r²SCAN+rVV10 with HSE06 band edges predicts that Al-site K (KAl) in ordered AlSb₀.₇₅As₀.₂₅ (No. 215) (ordered alloy, under the most favorable growth conditions for the defect, Δμ_K = -1.21 eV and Δμ_Al = -0.43 eV relative to the elemental phases) (remark: not converged with the cell's size; the defect may not keep this charge in a larger cell; not checked against measurements) has a defect formation energy at the valence band maximum (q = +3) of 3.85 eV. r²SCAN with HSE06 band edges predicts that Al-site Nb (NbAl) in yttrium aluminum garnet (Y₃Al₅O₁₂) (at the 16a Wyckoff position, CN = 6 (O), d_avg = 1.92 Å, growth conditions most favourable for incorporation, Δμ(Nb) = 0 eV, Δμ(Al) = -1.76 eV, zero = pure element) (remark: not checked against measurements) has a defect formation energy at the valence band maximum (q = +2) of -6.86 eV, a defect formation energy at the valence band maximum (q = +1) of -2.92 eV, a defect formation energy at the valence band maximum (q = 0) of 1.93 eV, a defect formation energy at the valence band maximum (q = -1) of 7.60 eV, a defect formation energy at the valence band maximum (q = -2) of 13.78 eV and a formation energy ΔEf with the Fermi level at the center of the bandgap of -0.61 eV. r²SCAN with HSE06 band edges predicts that Zn-site Ni (NiZn) in ordered ZnSe₀.₂₅S₀.₇₅ (No. 215) (ordered alloy, under the most favorable growth conditions for the defect, Δμ_Ni = -0.14 eV and Δμ_Zn = -1.1 eV relative to the elemental phases) (remark: not checked against measurements) has a defect formation energy at the valence band maximum (q = +2) of 0.96 eV, a defect formation energy at the valence band maximum (q = +1) of 0.03 eV, a defect formation energy at the valence band maximum (q = 0) of 0.46 eV, a defect formation energy at the valence band maximum (q = -1) of 2.56 eV, a defect formation energy at the valence band maximum (q = -2) of 6.09 eV and a formation energy ΔEf with the Fermi level at the center of the bandgap of 0.46 eV. r²SCAN+rVV10 with HSE06 band edges predicts that an interstitial Ag atom (Agᵢ) in monoclinic arsenic(III) telluride (at the chemical-potential limit giving the lowest formation energy, Δμ(Ag) = -0.12 eV (elemental reference)) (remark: a lower state may be missing; the defect may not keep this charge in a larger cell; not checked against measurements) has a defect formation energy at the valence band maximum (q = +2) of 0.55 eV. r²SCAN with HSE06 band edges predicts that Y-site C (CY) in orthorhombic yttrium(III) fluoride (No. 62) (dopant-favourable growth limit, (Δμ_C, Δμ_Y) = (0, -10.45) eV with respect to the elements) (remark: an unsure finite-size correction; not checked against measurements) has a defect formation energy at the valence band maximum (q = -3) of 23.42 eV, a defect formation energy at the valence band maximum (q = -4) of 31.64 eV and a defect formation energy at the valence band maximum (q = -5) of 40.23 eV. r²SCAN with HSE06 band edges gives Al-site Pt (PtAl) in ordered Ga₀.₂₅Al₀.₇₅P (No. 215) (ordered alloy, under the most favorable growth conditions for the defect, Δμ_Pt = -1.29 eV and Δμ_Al = -0.95 eV relative to the elemental phases) (remark: not checked against measurements) a defect formation energy at the valence band maximum (q = +2) of 1.91 eV, a defect formation energy at the valence band maximum (q = +1) of 2.10 eV, a defect formation energy at the valence band maximum (q = 0) of 2.84 eV, a defect formation energy at the valence band maximum (q = -1) of 4.11 eV, a defect formation energy at the valence band maximum (q = -2) of 6.16 eV and a formation energy ΔEf with the Fermi level at the center of the bandgap of 2.84 eV. DFT-HSE06 predicts that Zr-site Y (YZr) in monoclinic zirconium oxide (using elemental reference phases for the atomic chemical potentials) (remark: a hybrid suits this metal reservoir poorly; not checked against measurements) has a defect formation energy at the valence band maximum (q = +1) of 1.65 eV. r²SCAN with HSE06 band edges gives Ta on Ga's site in Ga3AlP4 (P-43m) (an ordered alloy, in the growth that favours it most, with chemical potentials relative to the elements of -1 eV for Ta and 0 eV for Ga) (remark: the defect may not keep this charge in a larger cell; not checked against measurements) a defect formation energy at the valence band maximum (q = -2) of 7.96 eV. DFT-HSE06 gives an interstitial Ar atom (Arᵢ) in ordered Mg₀.₅Zn₀.₅O (No. 26) (ordered alloy, elemental reference states for all atomic chemical potentials) (remark: a lower state may be missing; the guest may have taken a host atom's site; not checked against measurements) a defect formation energy at the valence band maximum (q = +2) of 2.75 eV. r²SCAN with HSE06 band edges gives Al-site Nb (NbAl) in rhombohedral aluminum trifluoride (dopant-favourable growth limit, (Δμ_Nb, Δμ_Al) = (-1.12, -4.14) eV with respect to the elements) (remark: not checked against measurements) a defect formation energy at the valence band maximum (q = +1) of -4.63 eV, a defect formation energy at the valence band maximum (q = 0) of 1.41 eV, a defect formation energy at the valence band maximum (q = -1) of 10.13 eV, a defect formation energy at the valence band maximum (q = -2) of 21.00 eV and a formation energy ΔEf with the Fermi level at the center of the bandgap of 0.63 eV. r²SCAN with HSE06 band edges gives Zn-site Co (CoZn) in ordered Mg₀.₂₅Zn₀.₇₅Se (No. 215) (ordered alloy, under the most favorable growth conditions for the defect, Δμ_Co = 0 eV and Δμ_Zn = -1.05 eV relative to the elemental phases) (remark: not checked against measurements) a defect formation energy at the valence band maximum (q = 0) of 0.10 eV, a defect formation energy at the valence band maximum (q = -1) of 2.57 eV and a formation energy ΔEf with the Fermi level at the center of the bandgap of 0.10 eV. r²SCAN+rVV10 with HSE06 band edges gives Sb-site O (OSb) in ordered Ga₀.₅Al₀.₅Sb (No. 115) (ordered alloy, under the most favorable growth conditions for the defect, Δμ_O = -5.57 eV and Δμ_Sb = -0.41 eV relative to the elemental phases) (remark: not checked against measurements) a defect formation energy at the valence band maximum (q = +1) of 2.84 eV, a defect formation energy at the valence band maximum (q = 0) of 3.51 eV, a defect formation energy at the valence band maximum (q = -1) of 3.97 eV, a defect formation energy at the valence band maximum (q = -2) of 5.12 eV and a formation energy ΔEf with the Fermi level at the center of the bandgap of 3.39 eV. r²SCAN+rVV10 with HSE06 band edges + a hydrogenic model with r²SCAN's band mass gives Te-site I (ITe) in tellurobismuthite (dibismuth tritelluride) (at the 3a Wyckoff position, CN = 6 (Bi), d_avg = 3.27 Å, growth conditions most favourable for incorporation, Δμ(I) = -1.06 eV, Δμ(Te) = -0.45 eV, zero = pure element) (remark: not checked against measurements) a defect formation energy at the valence band maximum (q = 0) of 0.85 eV. r²SCAN with HSE06 band edges predicts that an interstitial Ar atom (Arᵢ) in ordered Ga₀.₁₂₅Al₀.₈₇₅N (No. 8) (atomically ordered alloy, growth limit most favourable to defect formation, argon chemical potential of 0 eV measured from the element) (remark: a lower state may be missing; not checked against measurements) has a defect formation energy at the valence band maximum (q = +1) of 8.39 eV, a defect formation energy at the valence band maximum (q = 0) of 9.82 eV and a formation energy ΔEf with the Fermi level at the center of the bandgap of 9.82 eV. DFT-HSE06 predicts that As on Ge's site in α-GeSe (Pnma) (with the pure elements as reservoirs) (remark: not checked against measurements) has a defect formation energy at the valence band maximum (q = +1) of 0.12 eV.